Formula & Space group & Case & Functional & Remark & Result \\
\hline
In8PAs5Sb2 & R3m, no. 160 & - & PBEsol & - & bulk modulus 52 GPa \\
Ag2GaBTe3Se & P1 & - & PBEsol & - & maximum zone-centre phonon frequency ω_max of the modelled cell 525.8 1/cm; mixing energy relative to Ag2GaBSe4 and Ag2GaBTe4 in the I-4 structure 7.735 meV per atom \\
PdMn2Hf3 & P4/mmm, no. 123 & - & PBEsol & - & ΔH_f -0.37 eV per atom \\
AlRhCl6 & C2, no. 5 & - & HSE06+D3 & - & lowest optical phonon frequency at Γ (imaginary shown as negative) 120.7 1/cm \\
cesium tetrachlorozincate & I4/mmm, no. 139 & - & HSE06 & without LO-TO splitting & highest-frequency Γ mode without LO–TO splitting 231 1/cm \\
MnW3Hf2 & R-3m, no. 166 & - & SCAN & - & density of states within about 0.2 eV of the Fermi energy 0.510 states/eV per atom \\
ScGe & Cmcm & - & PBEsol & - & resistivity ρ at 300 K 19.9 μΩ cm \\
Zn2Ag2MgSr & P-3m1, no. 164 & - & PET-OMat-S (machine-learned potential) & - & average volume per atom 22.3 Å3/atom \\
Sn4S3SeTe4 & P3m1, no. 156 & - & rVV10 & - & C33 35.18 GPa; C44 7.43 GPa; Poisson's ratio ν_H in the Hill approximation 0.370 \\
pyrite-type GeN2 & Pa-3 & - & LDA & - & average volume per atom 8.3 Å3/atom \\
GaAlK2Te4 & I-42m, no. 121 & - & SevenNet-0 (machine-learned potential) & - & bulk modulus 17 GPa \\
Ca2N2S & C2/c, no. 15 & under uniaxial strain of +0.8% in the [010] direction & PBEsol & - & lowest optical phonon frequency at Γ (imaginary shown as negative) 92.45 1/cm \\
RbK2PS4 & I-42m, no. 121 & - & r²SCAN+SOC & - & effective mass of electrons 0.82 m0 \\
In7Sb2 & P-31m, no. 162 & - & MS-PBEl & doubtful & density of states within about 0.2 eV of the Fermi energy 0.448 states/eV per atom \\
ZnNiLa2B & P4/mmm, no. 123 & - & PET-OMat-S (machine-learned potential) & - & average volume per atom 22.4 Å3/atom \\
Cu2RuAl3Co2 & I4mm, no. 107 & - & optB86b-vdW & doubtful: it includes the strain energy of another functional's geometry & mixing energy relative to CoRu2Cu and CoAl2Cu in the P4/mmm structure 29.67 meV per atom \\
AlAgBa & P4/nmm, no. 129 & - & PBEsol & - & bulk resistivity × MFP, c direction 39.28 10⁻¹⁶ Ω m² \\
Sn2SiGe2 & Cm & - & r2SCAN & without LO-TO splitting & highest-frequency Γ mode without LO–TO splitting 371 1/cm \\
Ge2N2O & Cmc2_1, no. 36 & - & r2SCAN & - & Θ_D (elastic) 518.5 K \\
GaIn2Y6P3 & C2/m, no. 12 & ε_biax = +1% in the (010) plane & r²SCAN-L & - & density of states within about 0.4 eV of the Fermi energy 0.471 states/eV per atom; strain-induced change in total energy 1.349 meV per atom; average in-plane stress (tensile positive) 1.207 GPa \\
ZrTe2 & R-3m & +2.4% uniaxial strain along [11-20], other dimensions held & r²SCAN+D3(BJ) & without LO-TO splitting & highest-frequency Γ mode without LO–TO splitting 210 1/cm \\
In4TaHf & P4/mmm, no. 123 & ε_biax = +2% in the (001) plane & BLYP & - & density of states within about 0.2 eV of the Fermi energy 0.615 states/eV per atom; strain-induced change in total energy 7.916 meV per atom; average in-plane stress (tensile positive) 2.403 GPa \\
HfScSb & P4/nmm, no. 129 & - & PBEsol & - & phonon-limited in-plane resistivity ρ_ab at 300 K 29.40 μΩ cm; phonon-limited resistivity along the c axis at 300 K 106.6 μΩ cm; electron-phonon coupling strength λ 0.393; electron mean free path λ (300 K) 4.193 nm \\
ordered GeS0.5Se1.5 & P-1, no. 2 & fixed Hf2SSe3 cell & PBEsol & - & density of states within about 0.4 eV of the Fermi energy 0.463 states/eV per atom \\